Computed values

Formula & Space group & Case & Theory & Calculated largest E$_{g}$ near the Fermi energy [eV] & Calculated energy gap between occupied and unoccupied states [eV] & experiment \\
\hline
α-NbO$_{2}$ & I4$_{1}$/a & Va$_{O}^{0}$ center (site 4 of 4), 48-atom simulation cell & rVV10 & 0.383 & 0.383 & undoped NbO2 (I41/a): band gap = 0.88 eV \\